1. Nb (space group Im-3m), solute Ca atoms: optB86b-vdW on r2SCAN geometries (remark: the same calculation in r2SCAN missed its lab check on differences between solutes) Q_vac (equilibrium, from the most stable site) 2.76 eV
2. Os (space group P6_3/mmc), solute Ca atoms: RPBE on r2SCAN geometries (remark: the same calculation in r2SCAN missed its lab check on differences between solutes) Q_vac (equilibrium, from the most stable site) 5.08 eV
3. Ti (space group P6_3/mmc), solute Ni atoms: optB86b-vdW on r2SCAN geometries (remark: the same calculation in r2SCAN missed its lab check on differences between solutes; this route is in doubt) Q_vac (equilibrium, from the most stable site) 2.86 eV
4. Zr (space group P6_3/mmc), solute In atoms: RPBE on r2SCAN geometries (remark: the same calculation in r2SCAN missed its lab check on differences between solutes) Q_vac (equilibrium, from the most stable site) 2.73 eV
5. Re (space group P6_3/mmc), solute Cr atoms: r2SCAN (remark: this method missed its lab check on differences between solutes) Q_vac (equilibrium, from the most stable site) 4.72 eV
6. Hf (space group P6_3/mmc), solute Pt atoms: RPBE on r2SCAN geometries (remark: the same calculation in r2SCAN missed its lab check on differences between solutes) Q_vac (equilibrium, from the most stable site) 2.84 eV